Calculated properties

InSiS₃ (#148); optB86b-vdW; ρ_calc 3.65 g/cm3; formation energy with respect to competing phases -1 meV per atom
CuAlGeS₄ (#82); r2SCAN+D4; ρ_calc 3.45 g/cm3; formation energy with respect to competing phases -4 meV per atom [measured: CuAlGeS4 (tetragonal): density 3.35 g/cm³ (directly measured density)]